acetic acid adsorbed on α-cristobalite SiO2(101) with 4.9 single silanols per nm², non-dissociative adsorption, θ = 0.61 nm⁻² by ωB97M-V//r2SCAN+rVV10 (remark: the same calculation in r2SCAN+rVV10 missed its lab check) -> adsorption energy E_ads (negative = exothermic) -0.84 eV